Computed values

When tetragonal Rb$_{2}$HgO$_{2}$(101) deposited on orthorhombic Cu$_{3}$AsS$_{4}$(010) is calculated with r²SCAN+rVV10 with HSE06 band edges, the VBM of Rb$_{2}$HgO$_{2}$ relative to Cu$_{3}$AsS$_{4}$ is -0.0128 eV and the CBM of Rb$_{2}$HgO$_{2}$ relative to Cu$_{3}$AsS$_{4}$ is 2.41 eV.
We ran r²SCAN+rVV10 with HSE06 band edges on rhombohedral potassium lutetium sulfide (10$\bar{1}$4) deposited on cubic silicon(110) and found that its VBM of KLuS$_{2}$ relative to Si is -1.48 eV and its CBM of KLuS$_{2}$ relative to Si is 0.688 eV.
When P-3m1 Ge2As2Te5(0001) on C2/m As2Te3(001) is calculated with r²SCAN+rVV10 with HSE06 band edges, the VBM of Ge$_{2}$As$_{2}$Te$_{5}$ relative to As$_{2}$Te$_{3}$ is -0.0535 eV and the CBM of Ge$_{2}$As$_{2}$Te$_{5}$ relative to As$_{2}$Te$_{3}$ is -0.267 eV.
We ran r²SCAN+rVV10 with HSE06 band edges on Pm-3m Ca3SnO(110) on F-43m AlAs(110) and found that its VBM of Ca$_{3}$SnO relative to AlAs is 1.74 eV and its CBM of Ca$_{3}$SnO relative to AlAs is 0.00533 eV.
When I4/mmm Ba3In2O6(001) on Fm-3m BaSe(100) is calculated with r²SCAN+rVV10 with HSE06 band edges, the VBM of Ba$_{3}$In$_{2}$O$_{6}$ relative to BaSe is -0.904 eV and the CBM of Ba$_{3}$In$_{2}$O$_{6}$ relative to BaSe is -1.46 eV.
When rhombohedral NaTlO$_{2}$(10$\bar{1}$4) deposited on tetragonal tin dioxide (110) is calculated with r²SCAN+rVV10 with HSE06 band edges, the VBM of NaTlO$_{2}$ relative to SnO$_{2}$ is 0.837 eV and the CBM of NaTlO$_{2}$ relative to SnO$_{2}$ is -0.189 eV.
When P4/nmm SrHCl(001) on P63/mmc Li3P(10-11) is calculated with r²SCAN+rVV10 with HSE06 band edges, the VBM of SrHCl relative to Li$_{3}$P is -2.96 eV and the CBM of SrHCl relative to Li$_{3}$P is 0.801 eV.
When tetragonal strontium peroxide (001) deposited on tetragonal zinc thiogallate (100) is calculated with r²SCAN+rVV10 with HSE06 band edges, the VBM of SrO$_{2}$ relative to ZnGa$_{2}$S$_{4}$ is 1.65 eV and the CBM of SrO$_{2}$ relative to ZnGa$_{2}$S$_{4}$ is 2.78 eV.
We ran r²SCAN+rVV10 with HSE06 band edges on hexagonal YCuO$_{2}$(11$\bar{2}$0) deposited on monoclinic alumina(100) and found that its VBM of YCuO$_{2}$ relative to Al$_{2}$O$_{3}$ is 1.85 eV and its CBM of YCuO$_{2}$ relative to Al$_{2}$O$_{3}$ is -0.860 eV.
When tetragonal AlInAs$_{2}$(112) [zincblende (110)] deposited on cubic copper tantalum selenide (110) is calculated with r²SCAN+rVV10 with HSE06 band edges, the VBM of AlInAs$_{2}$ relative to Cu$_{3}$TaSe$_{4}$ is 0.509 eV and the CBM of AlInAs$_{2}$ relative to Cu$_{3}$TaSe$_{4}$ is -0.488 eV.
We ran r²SCAN+rVV10 with HSE06 band edges on Pm-3m CsPbF3(100) on Fd-3m Si(111), fit 3 and found that its VBM of CsPbF$_{3}$ relative to Si is -0.772 eV and its CBM of CsPbF$_{3}$ relative to Si is 0.873 eV.
When cubic potassium oxide (110) deposited on monoclinic hafnium triselenide (001), fit 2 is calculated with r²SCAN+rVV10 with HSE06 band edges, the VBM of K$_{2}$O relative to HfSe$_{3}$ is -0.530 eV and the CBM of K$_{2}$O relative to HfSe$_{3}$ is 1.86 eV.
When orthorhombic CsS(101) deposited on cubic indium arsenide (110) is calculated with r²SCAN+rVV10 with HSE06 band edges, the VBM of CsS relative to InAs is -1.60 eV and the CBM of CsS relative to InAs is 0.813 eV.
We ran r²SCAN+rVV10 with HSE06 band edges on orthorhombic palladium tetrafluoride (100) deposited on tetragonal tin dioxide (101), fit 2 and found that its VBM of PdF$_{4}$ relative to SnO$_{2}$ is -0.294 eV and its CBM of PdF$_{4}$ relative to SnO$_{2}$ is -0.191 eV.
We ran r²SCAN+rVV10 with HSE06 band edges on F-43m InSb(110) on F-43m CdTe(110) and found that its VBM of InSb relative to CdTe is 0.735 eV and its CBM of InSb relative to CdTe is -0.467 eV. As measured, the interface of InSb with CdTe has a valence band offset of 0.87 eV (in size, (100) face, room temperature deposit, not ordered, abrupt interface, soft X-ray photoemission).
We ran r²SCAN+rVV10 with HSE06 band edges on rhombohedral cadmium cyanamide (11$\bar{2}$0) deposited on α-CaF$_{2}$(110) and found that its VBM of CdCN$_{2}$ relative to CaF$_{2}$ is 4.09 eV and its CBM of CdCN$_{2}$ relative to CaF$_{2}$ is -1.81 eV.